Formula & Symmetry & System & Functional & Remark & Result \\
\hline
Ba3N2OZn & P4/mmm & (110) slab, 5.7 Å film & r2SCAN+SOC & - & VBM depth below vacuum 2.14 eV \\
BaCaF2 & R-3m & (10-10) slab, 3.8 Å film & DFT-HSE06 & doubtful: it includes the strain energy of another functional's geometry & γ_surf 0.42 J/m^2 \\
CGaTi3 & P4/mbm & (100) slab, 5.8 Å film & HISS & - & average DOS within approximately ±0.2 eV of the Fermi level 0.305 states/eV per atom \\
Ag2Pt7 & P-31m & Pd incorporated on the Pt sublattice (next to 6 Ag and 6 Pt), 1 in 21 & AM05 & - & average DOS within approximately ±0.4 eV of the Fermi level 1.115 states/eV per atom \\
Ba4SrCaO6 & C2/m & - & rigid-ion Morse (force field) & - & Voigt–Reuss–Hill shear modulus 34.29 GPa; Hill-averaged Young's modulus 87.45 GPa; ω_max(Γ) of the simulation cell 457.1 cm⁻¹; ΔH_mix relative to Sr5CaO6 (C2/m) and Ba5CaO6 (C2/m) 9.922 meV per atom; Voigt-Reuss-Hill Poisson ratio ν_VRH 0.275; speed of sound (longitudinal, polycrystalline) 4.413 km/s \\
BaFeSi3 & I4mm & (100) slab, 10.6 Å film & DFT-r2SCAN & doubtful: it includes the strain energy of another functional's geometry & γ_surf 0.46 J/m^2 \\
In2NiY6 & P-62m & Lu incorporated on the Y sublattice (14-fold site), 1 in 18 & r2SCAN+SOC & - & substitution energy -0.03 eV \\
Ag2GeS4Zn & Pmn21 & Hg incorporated on the Zn sublattice, 1 in 4 & DFT-r2SCAN & - & cell parameter a 7.525 angstrom; b-axis length 7.099 angstrom; unit-cell edge length c 6.545 angstrom; average distance from the dopant site to its 4 nearest neighbors 2.564 angstrom; atomic volume change ΔΩ/Ω0 1.812 % \\